First-principles data

compound, symmetry, case, method, remark, result
ferroelectric lithium niobate, R3c, "neutral Li-on-Nb antisite, supercell size: 40 atoms", GGA-PBE, -, mean radial shift ⟨Δr⟩ of the defect's first neighbours (negative if inward) 0.141 angstrom; largest atomic shift in the host crystal 0.220 angstrom
ScAlN₂, C2/m, "Si-for-Al substitution (site 2 of 2), sublattice concentration 1/6", GGA-PBE, -, lattice constant a 15.89 angstrom; length of lattice vector b 3.038 angstrom; c 5.350 angstrom; mean dopant-site bond length (CN = 6) 2.067 angstrom; ΔV/V (per-atom volumes) 0.525 %
rhombohedral tungsten disulfide, -, "freestanding sheet, 2 layers thick", PBE+D3(BJ), -, directionally averaged hole effective mass (harmonic mean) 0.889 m₀
selenium (110), Pbam, 7.2 Å thin film, GGA-PBEsol, doubtful, density of states within about 0.2 eV of the Fermi energy 0.445 states/eV per atom